Computed values

Crystal	Theory	Result
F-43m boron phosphide (110)/I-42m silver zinc tin sulfide (001) junction	r²SCAN+rVV10	ideal work of separation (W_sep) 0.546 J/m^2; shortest interatomic distance across the interface 2.39 Å; interfacial dipole -0.120 eV
P6_3/m praseodymium bromide (10-10)/I4_1/a SrZnF4(112) junction	r²SCAN+rVV10	ideal work of separation (W_sep) 0.636 J/m^2; shortest interatomic distance across the interface 2.16 Å; interfacial dipole 0.834 eV
Pm-3m barium zirconate (100)/F-43m aluminum antimonide (110) junction	r²SCAN+rVV10	ideal work of separation (W_sep) 0.825 J/m^2; shortest interatomic distance across the interface 1.83 Å; interfacial dipole -1.98 eV
P6_3/mmc holmium(10-10)/Pnma palladium monogermanide (011) junction	r²SCAN+rVV10	ideal work of separation (W_sep) 3.76 J/m^2; shortest interatomic distance across the interface 2.86 Å; work function of Ho minus that of PdGe -1.25 eV